Relaxed structures from a DFT study of the reaction NiCp(NO)* → Ni(NO)* + (Cp)* on Al/Ni-terminated NiAl(110) precovered with 4.3 C2H5 per nm²

They can include metastable forms and reference structures, such as a clean host or a free molecule. Learned potentials proposed many of the starting structures, and made any amorphous part.

A slab (Al32C8H20Ni32), relaxed in rev-vdW-DF2 with the first 32 atoms held:
92
Lattice="9.9787 0 0 -3.3262 9.408 0 0 0 25" pbc="T T F"
Ni 0 0 6
Al 2.495 0 6
Ni 4.989 0 6
Al 7.484 0 6
Al -0.832 2.352 6
Ni 1.663 2.352 6
Al 4.158 2.352 6
Ni 6.652 2.352 6
Ni -1.663 4.704 6
Al 0.832 4.704 6
Ni 3.326 4.704 6
Al 5.821 4.704 6
Al -2.495 7.056 6
Ni 0 7.056 6
Al 2.495 7.056 6
Ni 4.989 7.056 6
Al 0.832 1.176 8.037
Ni 3.326 1.176 8.037
Al 5.821 1.176 8.037
Ni 8.316 1.176 8.037
Ni 0 3.528 8.037
Al 2.495 3.528 8.037
Ni 4.989 3.528 8.037
Al 7.484 3.528 8.037
Al -0.832 5.88 8.037
Ni 1.663 5.88 8.037
Al 4.158 5.88 8.037
Ni 6.653 5.88 8.037
Ni -1.663 8.232 8.037
Al 0.832 8.232 8.037
Ni 3.326 8.232 8.037
Al 5.821 8.232 8.037
Al 4.145 2.348 10.034
Ni 6.638 2.342 9.984
Al 9.125 2.338 10.006
Ni 1.659 2.373 10.039
Al 5.847 4.709 10.001
Al -2.476 7.055 10.023
Al 2.501 7.065 10.043
Ni 4.98 7.059 10.027
Al 4.134 9.4 10.047
Ni 6.629 9.396 9.975
Al 2.491 0.014 10.08
Ni -1.635 4.735 10.089
Al 0.832 4.734 10.106
Ni 3.342 4.703 10.083
Ni 0.03 7.076 10.233
Ni 1.614 9.367 10.162
Ni -0.073 3.423 11.908
Ni 5.057 3.573 11.888
Ni 6.658 5.886 11.917
Ni -1.724 8.198 11.933
Ni 8.309 1.167 11.957
Ni 3.305 1.275 11.999
Ni 1.73 5.949 12.005
Ni 3.346 8.255 12.001
Al 0.775 1.125 12.054
Al 5.864 1.203 12.087
Al 7.457 3.501 12.112
Al 4.236 5.873 12.121
Al 5.841 8.245 12.12
Al 2.424 3.56 12.162
Al -0.83 5.849 12.421
Al 0.741 8.354 12.474
C 3.122 6.634 13.728
H 3.031 7.748 13.842
H 3.354 1.546 13.854
C 3.023 2.625 13.921
H 2.067 6.277 13.893
H 3.946 3.123 14.261
C -0.804 5.351 14.42
H -0.816 4.248 14.484
C 0.635 8.57 14.531
H 1.011 2.187 14.707
H -0.383 8.97 14.686
H 5.141 1.01 14.844
H 0.171 5.652 14.839
H 7.049 5.585 14.852
C 1.946 2.684 15.017
H 4.107 5.082 14.966
C 3.949 6.169 14.951
H 4.943 6.642 14.951
H 0.613 7.559 14.968
C -1.958 5.939 15.236
H -1.978 7.039 15.184
C 4.977 0.017 15.297
H 1.681 3.725 15.261
H 2.641 8.948 15.358
H 2.294 2.197 15.943
H 3.438 6.45 15.888
H 4.647 0.197 16.335
H -1.895 5.65 16.3
